First-principles data

At the PET-OMat-S (machine-learned potential) level, TiNbCo4 (space group R3m) shows a formation energy from the elements of -0.23 eV/atom.
According to r²SCAN, LaNiAl (space group P-6m2) has a formation energy from the elements of -0.37 eV/atom.
According to r²SCAN, NiRu (space group Pm-3m) has a formation energy from the elements of 0.29 eV/atom.
At the GGA-PBEsol level, a 2D sheet of WTeO6 shows a formation energy from the elements of -1.33 eV/atom.